DFT results

A Ga atom (bonded to 4 O at 1.83 to 1.90 Å) in glassy Ga$_{2}$O$_{3}$ (no defects, quench #2) was studied in HSE06 on r2SCAN geometries (remark: such values missed their lab check; a learned potential made the glass), where its quadrupole coupling C_Q of ⁷¹Ga equals -19.0 MHz.
A Ga atom (bonded to 5 O at 1.86 to 2.03 Å) in a-InGaZnO (In:Ga:Zn = 2:1:1) (no defects, quench #4) was studied in r2SCAN with semicore states (remark: such values missed their lab check; a learned potential made the glass), where its quadrupole coupling C_Q of ⁷¹Ga equals -6.7 MHz.
A Ga atom (bonded to 4 O at 1.80 to 1.85 Å) in amorphous InGaZnO$_{4}$ with a low mass density of 4.75 g cm⁻³ (no defects, quench #3) was studied in LAK on r2SCAN geometries (remark: such values missed their lab check; a learned potential made the glass), where its quadrupole coupling C_Q of ⁷¹Ga equals 15.4 MHz.
Within r2SCAN, a Ga atom (bonded to 4 O; 3.13 Å from the defect) at interstitial H (charge -1; as H on metal; nearest metals Ga at 1.6 Å, Zn at 2.0 Å, Zn at 2.8 Å, Zn at 2.9 Å and Zn at 3.1 Å) in amorphous gallium-zinc oxide (1:5 Ga:Zn) (remark: such values missed their lab check; a learned potential made the glass; usually not the lowest form at this charge; includes a lasting rearrangement of the glass) is found to have a quadrupole coupling C_Q of ⁷¹Ga of -19.2 MHz and a field-gradient asymmetry η of 0.32.
Within LAK on r2SCAN geometries, a Ga atom (bonded to 4 O; 2.34 Å from the defect) at interstitial H (charge -1; as H on metal; nearest metals Zn at 1.6 Å, Zn at 1.7 Å, Ga at 2.3 Å, Zn at 2.9 Å and Zn at 3.0 Å) in a-InGaZnO (In:Ga:Zn = 1:3:6) (remark: such values missed their lab check; a learned potential made the glass; usually not the lowest form at this charge) is found to have a quadrupole coupling C_Q of ⁷¹Ga of -19.4 MHz.
A Ga atom (bonded to 4 O; 2.81 Å from the defect) at an O vacancy holding two H (charge 0; as two H on metals; the missing O was bonded to 3 Ga; nearest metals Ga at 1.6 Å, Ga at 2.0 Å, Ga at 2.1 Å, Ga at 3.5 Å and Ga at 3.5 Å) in amorphous gallium-zinc oxide (5:1 Ga:Zn) was studied in HSE06 on r2SCAN geometries (remark: such values missed their lab check; a learned potential made the glass), where its quadrupole coupling C_Q of ⁷¹Ga equals 12.4 MHz.
Within LAK on r2SCAN geometries, a Ga atom (bonded to 4 O; 3.44 Å from the defect) at an O vacancy holding one H (charge -1; as H on metal; the missing O was bonded to 1 In and 2 Zn; nearest metals Zn at 1.6 Å, Zn at 1.9 Å, In at 2.0 Å, Zn at 3.0 Å and Zn at 3.1 Å) in amorphous In-Ga-Zn oxide (In:Ga:Zn = 1:1:2) (remark: such values missed their lab check; a learned potential made the glass; it may ionize in a larger cell; metals trap two of the electrons, and in HSE06 such forms are almost never as stable as charge +1) is found to have a quadrupole coupling C_Q of ⁷¹Ga of 15.3 MHz.
Within r2SCAN, a Ga atom (bonded to 4 O; 2.97 Å from the defect) at an O vacancy (charge +2; the missing O was bonded to 3 In; nearest metals In at 2.3 Å, In at 2.4 Å, In at 2.7 Å, Ga at 3.0 Å and Zn at 3.1 Å) in amorphous In-Ga-Zn oxide (In:Ga:Zn = 4:2:3) (remark: such values missed their lab check; a learned potential made the glass; includes a lasting rearrangement of the glass) is found to have a quadrupole coupling C_Q of ⁷¹Ga of 17.8 MHz and a field-gradient asymmetry η of 0.10.
Within r2SCAN, a Ga atom (bonded to 5 O; 2.93 Å from the defect) at interstitial H (charge -1; as a hydroxyl; nearest metals Zn at 2.6 Å, Ga at 2.6 Å, In at 2.8 Å, Ga at 2.9 Å and Zn at 3.3 Å) in a-InGaZnO (In:Ga:Zn = 3:2:1) (remark: such values missed their lab check; a learned potential made the glass; metals trap two of the electrons, and in HSE06 such forms are almost never as stable as charge +1; includes a lasting rearrangement of the glass) is found to have a quadrupole coupling C_Q of ⁷¹Ga of 24.2 MHz and a field-gradient asymmetry η of 0.83.
A Ga atom (bonded to 4 O; 3.76 Å from the defect) at an O vacancy (charge +2; the missing O was bonded to 1 Ga and 2 Zn; nearest metals Zn at 2.1 Å, Ga at 2.5 Å, Zn at 2.5 Å, Ga at 2.6 Å and Ga at 3.7 Å) in amorphous gallium-zinc oxide (1:2 Ga:Zn) was studied in r2SCAN (remark: such values missed their lab check; a learned potential made the glass), where its quadrupole coupling C_Q of ⁷¹Ga equals 8.8 MHz and its field-gradient asymmetry η equals 0.78.
Within LAK on r2SCAN geometries, a Ga atom (bonded to 5 O at 1.87 to 2.19 Å) in a-InGaZnO (In:Ga:Zn = 2:1:3) (no defects, quench #2) (remark: such values missed their lab check; a learned potential made the glass; the sign means little, as η is near 1) is found to have a quadrupole coupling C_Q of ⁷¹Ga of -16.8 MHz.
Within r2SCAN, a Ga atom (bonded to 5 O; to 6 O without the defect; 3.37 Å from the defect) at an O vacancy holding one H (charge -1; as H on metal; the missing O was bonded to 3 In and 1 Ga; nearest metals In at 2.0 Å, Ga at 2.1 Å, In at 2.2 Å, In at 2.4 Å and Ga at 3.2 Å) in amorphous indium-gallium oxide (1:1 In:Ga) (remark: such values missed their lab check; a learned potential made the glass; it may ionize in a larger cell; metals trap two of the electrons, and in HSE06 such forms are almost never as stable as charge +1) is found to have a quadrupole coupling C_Q of ⁷¹Ga of 16.8 MHz and a field-gradient asymmetry η of 0.80.